Simulation summary

Ca2HfZrO6 [C2/m, no. 12] by PBEsol => polycrystalline P-wave velocity 6.348 km s⁻¹, polycrystalline shear wave velocity 3.438 km s⁻¹, Θ_D (elastic) 494.1 K
LaScNi2Al4 [Amm2, no. 38] by r2SCAN => EPC constant λ 0.876, electron mean free path λ (300 K) 3.376 nm
Mg3HfTi2Zr3Pd3 [Cmm2, no. 35] by HSE06 => formation energy -0.43 eV atom⁻¹
Lu2C [P-3m1] by r2SCAN => computed band-gap energy 0.00 eV
tungstenite (tungsten disulphide) [P6_3/mmc, no. 194], +2.25% [11-20] uniaxial strain by PET-OMat-S+D3(BJ) (machine-learned potential) => strain energy E_s 5.837 meV per atom, longitudinal stress in uniaxial tension (+) or compression (−) 4.601 GPa
La5PdSn2 [I4/mmm] by LAK => average DOS within approximately ±0.4 eV of the Fermi level 0.979 states/eV per atom
Sr4AuGa [P4/mmm, no. 123] by WC => average volume per atom 34.7 Å³ per atom
AlIn3N2PAs [Pm, no. 6] by r²SCAN+rVV10 (remark: doubtful: it includes the strain energy of another functional's geometry) => mixing enthalpy with respect to Pmm2 In4N2PAs and Pmm2 Al4N2PAs 25.47 meV per atom
Cd5S3Te2 [I-4m2, no. 119], -2.25% [001] uniaxial strain by PBEsol (remark: without LO-TO splitting) => highest-frequency Γ mode without LO–TO splitting 271 cm-1
Mg4LaAl3 [P4/mmm, no. 123] by PBEsol => formation energy -0.10 eV atom⁻¹
La2Sn2S3OCl2 [Pm, no. 6] by r2SCAN (remark: without LO-TO splitting) => highest-frequency Γ mode without LO–TO splitting 430 cm-1
Ga2Al5As5Sb2 [R3m, no. 160] by HSE06 (remark: doubtful: it includes the strain energy of another functional's geometry) => formation energy -0.48 eV atom⁻¹